Computed values

Within rVV10, trigonal In2Bi2Se5 (P-3m1) is found to have a bulk modulus of 43 GPa.